First-principles data

With RPBE, we obtain for the (101) surface of MnP-type CrP [Pnma] (remark: on (101), nearest to Cr and P) a dissociative adsorption barrier of gas-phase CO (RPBE) of 1.16 eV, a RPBE energy barrier for CO dissociation from the molecularly adsorbed state of 2.58 eV and a RPBE transition-state energy for CO dissociation of 1.16 eV.
With RPBE, we obtain for a (010)-oriented surface of CrB-type niobium monoboride [Cmcm, orthorhombic] (remark: on (010), with the saddle 2.39 eV below the gas) a dissociative adsorption barrier of gas-phase CO (RPBE) of 0.00 eV.
Calculations on a (0001)-oriented surface of 211 MAX phase Hf2AlC with RPBE (remark: on the Hf side of (0001), nearest to Hf) yield a dissociative adsorption barrier of gas-phase CO (RPBE) of 0.00 eV.
Calculations on a (0001)-oriented surface of Y2Au2Zn15 [R-3m, rhombohedral] with RPBE (remark: on the YZn3 side of (0001), next to Y and Zn) yield a dissociative adsorption barrier of gas-phase CO (RPBE) of 0.54 eV, a RPBE energy barrier for CO dissociation from the molecularly adsorbed state of 1.18 eV, a RPBE transition-state energy for CO dissociation of 0.537 eV and a dissociative chemisorption energy of CO with fragments on neighbouring sites at the RPBE level of -1.06 eV.
With RPBE, we obtain for a (10-17)-oriented surface of Hf4BN2 [R-3m, rhombohedral] (remark: on (10−17)) a dissociative adsorption barrier of gas-phase CO (RPBE) of 0.00 eV.
With RPBE, we obtain for a (001)-oriented surface of Hf5Ru3 [P4/mmm, tetragonal] (remark: on the second side of (001), with the saddle 3.25 eV below the gas) a dissociative adsorption barrier of gas-phase CO (RPBE) of 0.00 eV.
With RPBE, we obtain for a (31-1)-oriented surface of Hf2Nb2C3 [C2/m, monoclinic] (remark: on (31−1), with the saddle 1.29 eV below the gas) a dissociative adsorption barrier of gas-phase CO (RPBE) of 0.00 eV.
With RPBE, we obtain for a (100)-oriented surface of beta-LiAg [Pm-3m, cubic] (remark: on the Li side of (100), C next to Ag and Li, O to Li) a dissociative adsorption barrier of gas-phase CO (RPBE) of 1.38 eV, a RPBE energy barrier for CO dissociation from the molecularly adsorbed state of 1.74 eV, a RPBE transition-state energy for CO dissociation of 1.38 eV and a dissociative chemisorption energy of CO with fragments on neighbouring sites at the RPBE level of 0.14 eV.